Simulation summary

1. Ti4GaS8 (space group F-43m): LDA (VWN) density of states within about 0.4 eV of the Fermi level 0.651 states/eV per atom
2. Sr2NiO2Br2 (space group I4/mmm), no spin: DFT-LDA density of states within about 0.4 eV of the Fermi level 0.705 states/eV per atom